DFT results

Calculations on Sb₂S₃ [No. 167] (at 0.5 GPa) with HSEsol yield a theoretical minimum direct energy gap of 1.684 eV and a median optical transition energy of 4.276 eV. Experimentally, Sb2S3 (Pnma) at ambient pressure has a smallest direct gap of 1.72 eV (single crystal, direct, optical absorption).